| formula | space group | case | method | remark | result |
|---|---|---|---|---|---|
| AgV8 | I4/mmm, tetragonal | - | PBEsol | - | volume 13.4 Å3/atom |
| CI3F3Ge | C2/m, monoclinic | - | rVV10 | - | volume 28.6 Å3/atom |
| Fe5Cr3 | Cmmm, orthorhombic | -1% biaxial strain in the (001) plane | PBEsol | doubtful | volume 10.4 Å3/atom |
| Fe4ULiP4 | Cmmm, orthorhombic | - | optB88-vdW | doubtful: it includes the strain energy of another functional's geometry | heat of formation -0.70 eV per atom |
| SrB2O4 | Cccm | - | SCAN | - | effective mass of electrons 0.86 m0 |
| Cu2Pd7 | C2/m, monoclinic | - | HSE06 | - | electronic density of states near the Fermi level (within about 0.2 eV) 0.612 states/eV per atom |
| In2AlS4 | I-4 | - | PBEsol | - | heat of formation -0.63 eV per atom |
| PbSrCu2Lu2S6 | Amm2, orthorhombic | +1.5% uniaxial strain along [100] | r2SCAN | - | hole effective mass (harmonic mean over directions) 1.369 m0; strain energy E_s 1.517 meV/atom; axial stress under uniaxial loading (tensile positive) 1.516 GPa |